First-principles data

* V₂W (I4/mmm, tetragonal), neutral O interstitial, supercell size: 27 atoms: r2SCAN near-Fermi-level density of states (DOS, window half-width ≈ 0.4 eV) 0.920 states/eV per atom
* CaMg₂Rh(010) (Pnma, orthorhombic), 7.8 Å slab: r2SCAN near-Fermi-level density of states (DOS, window half-width ≈ 0.2 eV) 0.463 states/eV per atom
* ScHCl (R3̄m, rhombohedral): vdW-DF-C09 near-Fermi-level density of states (DOS, window half-width ≈ 0.2 eV) 0.206 states/eV per atom
* Co₂AuS₄ (I4₁/amd, tetragonal), neutral S vacancy, supercell size: 28 atoms: r2SCAN near-Fermi-level density of states (DOS, window half-width ≈ 0.4 eV) 0.393 states/eV per atom
* In₂CrTeO₈(010) (Cmmm, orthorhombic), 6.9 Å slab: HSE06 net magnetization 0.17 μ_B/atom
* ordered Ta₀.₆Nb₀.₄W (P2/m, monoclinic), neutral Nb on the W site (next to 2 Nb, 2 Ta and 4 W), supercell size: 40 atoms: r²SCAN+SOC near-Fermi-level density of states (DOS, window half-width ≈ 0.4 eV) 0.794 states/eV per atom
* La₂ScRh₄P₃ (P4̄m2, tetragonal), neutral Sc on the Rh site (site 1 of 3), 30-atom cell, μi = μi(pure element): PET-OMat-S (machine-learned potential) E_f 0.06 eV
* MgAgPdZn (Pmmm, orthorhombic): LDA average volume per atom 14.8 A^3/atom
* Sc₄RuZn (P4/mmm, tetragonal): MS1 calculated ε(lowest unoccupied) − ε(highest occupied) 0.000 eV
* Cd2Zn2Se3Te (C2), I substituting for Te, 1 in 4: BEEF-vdW calculated maximum bandgap in the neighbourhood of the Fermi energy 0.606 eV, calculated ε(lowest unoccupied) − ε(highest occupied) 0.000 eV
* Sm2BiO2 (I4/mmm): PBEsol average volume per atom 21.0 A^3/atom
* Mn₂Cr₃AlSe₈ (R3̄m, rhombohedral): HSE12 calculated maximum bandgap in the neighbourhood of the Fermi energy 1.457 eV, calculated ε(lowest unoccupied) − ε(highest occupied) 1.457 eV, highest spin magnetic moment among all atomic sites 4.550 μ_B
* V₃S₂, free-standing 2D crystal: LDA near-Fermi-level density of states (DOS, window half-width ≈ 0.4 eV) 0.802 states/eV per atom
* WRh₃ (P6₃/mmc, hexagonal), Rh-site Cr, on 1 of 18 sublattice sites: MS-B86bl (remark: doubtful: it includes the strain energy of another functional's geometry) substitutional energy 0.55 eV
* Y3CuAl3Si2 (P-62m), (10-10) surface, 17.8 Å film: PBEsol workfunction 2.98 eV
* Fr₂SnI₄(100) (I4/mmm, tetragonal), 9.2 Å slab: MS0 VBM depth below vacuum 4.67 eV